First-principles data

Formula  Symmetry  System  Theory  Result  measured
AlB2-type yttrium diboride  -  -2% axial strain in the [11-20] direction  GGA-PBEsol  lowest optical phonon at the zone centre (negative if imaginary) 355.5 cm⁻¹  -
CaTi2SnO6  #123  -  MACE-MPA-0+D3(BJ) (machine-learned potential)  lowest optical phonon at the zone centre (negative if imaginary) -181.0 cm⁻¹  -
IrCo2PtSi4  #6  -  MACE-MPA-0 (machine-learned potential)  lowest optical phonon at the zone centre (negative if imaginary) 86.85 cm⁻¹  -
AgBF4 (silver(I) tetrafluoroborate)  #63  -  GGA-PBEsol  lowest optical phonon at the zone centre (negative if imaginary) 15.14 cm⁻¹; mean electronic relative permittivity 2.211; long-wavelength refractive index (mean over directions) 1.487  -
anatase-type zirconium dioxide  -  under uniaxial strain of -2.25% in the [001] direction, other dimensions fixed  GGA-PBEsol  lowest optical phonon at the zone centre (negative if imaginary) 125.3 cm⁻¹; mean electronic relative permittivity 4.485; long-wavelength refractive index (mean over directions) 2.118; birefringence (extraordinary less ordinary index) -0.052  unstrained ZrO2 (phase not stated): electronic permittivity 4.8 (from refractive index squared), refractive index 2.13, size of the birefringence 0.07
Rb2PdF6  #225  -  SevenNet-0+D3(BJ) (machine-learned potential)  lowest optical phonon at the zone centre (negative if imaginary) 64.29 cm⁻¹  -
trirutile lithium hexafluorotitanate  -  (001) in-plane biaxial strain of -3%  PET-MAD-S 1.6 (machine-learned potential)  lowest optical phonon at the zone centre (negative if imaginary) 48.65 cm⁻¹  -
Ag3Zn  #221  -  WC  lowest optical phonon at the zone centre (negative if imaginary) 115.1 cm⁻¹  -